Computed values

When intermetallic FePd5 (space group Cm, #8) is calculated with GGA-PBEsol (remark: doubtful), the density of states within about 0.4 eV of the Fermi level is 1.031 states/eV per atom and the spin polarisation near the Fermi level is -33.59 %. We ran GGA-PBE on a neutral missing W atom (next to 10 Si) in ordered WGe0.5Si1.5 (space group Cmmm, #65) (24 atoms per supercell) and found that its density of states within about 0.4 eV of the Fermi level is 0.232 states/eV per atom. We ran GGA-PBE on Ga incorporated on the Mn sublattice in MnSe (manganese monoselenide) (space group R-3m, #166) (sublattice concentration 1/14) and found that its net spin moment of the cell is 4 μB and its largest spin moment on one atom is 4.167 μB. We ran PBEsol+D3(BJ) on dhcp aluminium(0001) (thickness t = 4.7 Å) and found that its work function is 4.2 eV. Measurements on Al (phase not stated) find a work function of 4.25 eV (average of many determinations). When a neutral missing C atom in ZrHf2CN2 (space group P-3m1, #164) (24 atoms per supercell) is calculated with GGA-PBE, the density of states within about 0.4 eV of the Fermi level is 0.298 states/eV per atom. We ran PBEsol+D3(BJ) on BiBr3 (bismuth(III) bromide) (space group C2/m, #12) and found that its mean electron mass is 0.62 electron masses. When rock salt zinc monoxide(001) (space group Fm-3m, #225) (thickness t = 12.8 Å) is calculated with PBE+D3(BJ), the ionization potential is 5.1 eV. When ZnO (P63mc) is measured, the ionisation energy is 7.82 eV (photoemission threshold). We ran GGA-PBE on GaAl2In2ScN6 (space group Cm, #8) and found that its volume is 13 Å³ per atom. We ran r²SCAN on In incorporated on the Au sublattice in CsCl-type ZnAu (with 6.25% indium) and found that its density of states within about 0.4 eV of the Fermi level is 0.224 states/eV per atom. We ran GGA-PBE on the (11-20) surface of Sn4C3Ge (space group R3m) (5.7 Å film) and found that its work function is 4.3 eV. We ran PET-OMAD-S (machine-learned potential) on the (10-10) surface of MoB2 (space group P63/mmc) (10.1 Å film) and found that its surface energy is 3.1 J/m². We ran GGA-PBEsol on intermetallic W2Mo(001) (space group Fmmm, #69) (thickness t = 20.2 Å) (remark: doubtful: it includes the strain energy of another functional's geometry) and found that its surface energy is 3.5 J/m².